Task: estimate the r²SCAN with hybrid band edges result for a-Hf₀.₈Ga₀.₂O₁.₉ on 4H-SiC (remark: a learned potential made the glass; this method failed a lab check: barrier for electrons).
Answer: electron barrier 0.536 eV